ordered HfSb$_{0.25}$As$_{0.25}$P$_{0.5}$ (No. 187) was studied in r2SCAN, where its elastic modulus c$_{11}$ equals 208 GPa, its elastic modulus c$_{12}$ equals 88.5 GPa, its elastic modulus c$_{13}$ equals 101 GPa, its elastic modulus c$_{33}$ equals 238 GPa and its elastic modulus c$_{44}$ equals 126 GPa.

Within r2SCAN, YTa2Si2 (I4/mmm) is found to have a cell volume per atom of 19 A^3/atom.

Within r2SCAN, Ce$_2$Pd$_4$In$_5$ (No. 11) is found to have a number of 5d electrons per cerium atom in filled states of 2.1, a mean energy of the filled cerium 5d states measured from the Fermi level of -2.65 eV, a number of 4f electrons per cerium atom in filled states of 1.2, a mean energy of the filled cerium 4f states measured from the Fermi level of -0.45 eV, a number of 4d electrons per palladium atom in filled states of 9.3 and a mean energy of the filled palladium 4d states measured from the Fermi level of -3.39 eV.

AlSiCN (No. 156) was studied in GW (G0W0@r2SCAN), where its calculated bandgap energy equals 4.9 eV.

Within r2SCAN+rVV10, AcBiAs$_2$ (No. 6) is found to have a formation energy from the elements of -0.9 eV/atom.

Mg$_3$PtAl$_3$Si$_2$ (No. 189) was studied in r2SCAN, where its Pt 5d partial density of states at the Fermi level per eV per Pt atom equals 0.044, its Al 3p partial density of states at the Fermi level per eV per Al atom equals 0.19 and its Si 3p partial density of states at the Fermi level per eV per Si atom equals 0.36.

MnNi$_3$Zn$_4$ (No. 71) was studied in r2SCAN, where its elastic modulus c$_{11}$ equals 170 GPa, its elastic modulus c$_{12}$ equals 148 GPa, its elastic modulus c$_{13}$ equals 128 GPa, its elastic modulus c$_{22}$ equals 200 GPa, its elastic modulus c$_{23}$ equals 90.5 GPa and its elastic modulus c$_{33}$ equals 207 GPa.

LiYI$_4$ (No. 12) was studied in r2SCAN+rVV10, where its Li–I nearest-neighbor distance equals 2.98 Å and its Y–I nearest-neighbor distance equals 2.98 Å.

Within r2SCAN, C15b NdMgNi$_4$ is found to have an absorption cross section per particle volume (C$_{abs}$/V) for a small sphere immersed in water, 400 to 700 nm of 19 μm²/μm³ and an absorption cross section per particle volume (C$_{abs}$/V) for a small sphere immersed in water, 700 to 1350 nm of 4.3 μm²/μm³.

Rb$_2$TiPoS$_2$ (No. 63) was studied in r2SCAN+rVV10, where its energy spacing of the two uppermost valence bands equals 0.26 eV.

Within r2SCAN, Ba$_2$Ag$_3$In$_2$ (No. 63) is found to have a number of 5p electrons per barium atom in filled states of 6.0, a mean energy of the filled barium 5p states measured from the Fermi level of -14.17 eV, a number of 4d electrons per silver atom in filled states of 9.9, a mean energy of the filled silver 4d states measured from the Fermi level of -5.02 eV, a number of 5s electrons per indium atom in filled states of 1.4 and a mean energy of the filled indium 5s states measured from the Fermi level of -5.32 eV.

Within r2SCAN+rVV10, NaAgSr2Cl6 (R3) is found to have an effective hole mass parallel to the ab plane of 26 m_0 and a hole effective mass along the c axis of 6.2 m_0.

La$_2$Ag$_2$Ga$_3$ (No. 12) was studied in r2SCAN, where its bulk modulus equals 66 GPa.

vuagnatite (CaAlSiO$_4$(OH)) was studied in r2SCAN, where its conduction-band effective mass along a equals 0.42 m_0, its effective electron mass in the b direction equals 0.43 m_0 and its m$_e$*[001] equals 0.46 m_0.

VNi$_2$Rh (No. 59) was studied in r2SCAN, where its plasma frequency equals 2.55 eV, its square root of the mean-square Fermi velocity equals 2.28 ×10⁵ m/s, its electrical resistivity times electron MFP equals 20.2 ×10⁻¹⁶ Ω m², its minimum plasma energy ħω_p equals 2.35 eV, its maximum plasma frequency equals 2.70 eV and its resistivity–mean free path product along the best axis equals 17.9 ×10⁻¹⁶ Ω m².

AuGaCl$_5$ (No. 15) was studied in r2SCAN+rVV10, where its Au 5d partial density of states at the Fermi level per eV per Au atom equals 0.16, its Ga 4s partial density of states at the Fermi level per eV per Ga atom equals 0.00, its Ga 4p partial density of states at the Fermi level per eV per Ga atom equals 0.002 and its Cl 3p partial density of states at the Fermi level per eV per Cl atom equals 0.044.